Calculated properties

(100)-oriented SrPtCuAs₂ surface (P4/nmm), 8.7 Å film
functional: PET-MAD-S 1.6 (machine-learned potential)
surface energy per unit area: 0.74 J m-2

Cd2HgSSeTe (C2)
functional: MS2
remark: doubtful: it includes the strain energy of another functional's geometry
formation energy from the elements: -0.39 eV atom⁻¹

211 MAX phase Nb₂AlC, gold atom occupying an aluminum lattice site, 1 in 8
functional: r2SCAN+rVV10
remark: doubtful
substitutional energy: 0.82 eV

Cs₂RbScF₆, (110) surface slab, about 13 Å thick (on the ordered crystal's own axes), with Cl for the outermost F
functional: PBEsol
electron affinity χ: 2.31 eV